DFT results

| Crystal | System | Method | Remark | Result |
|---|---|---|---|---|
| hydroxylated α-Al2O3(1-102), with 4.1 terminal OH and 4.1 bridging OH per nm² | surface O atom (bonded to 3 Al; 1.4 Å below the surface's top heavy atom; one of 5 alike) | PBEsol ΔSCF on r2SCAN+rVV10 geometries | - | oxygen 1s ionisation energy referred to the vacuum level and calibrated against one measured line 535.07 eV; O 1s core-level shift with respect to the substrate line -0.80 eV |
| OH-terminated amorphous HfO2 (6.7 OH nm⁻²) | surface O atom (bonded to H and Hf, and to Si of the adsorbate; 0.1 Å below the adsorbate-free surface's top heavy atom; one of 2 alike) beside intact adsorbed SiCl4, adsorbed at an areal density of 0.84/nm² | PBEsol ΔSCF on r2SCAN+rVV10 geometries | its lab check passed, but had no case like this; one small patch, and a learned potential made the glass; at best metastable, as a reacted form is lower | O 1s binding energy (referenced to the vacuum level of the adsorbate-free surface, calibrated to one measured line) 536.98 eV; O 1s core-level shift with respect to the substrate line 2.47 eV |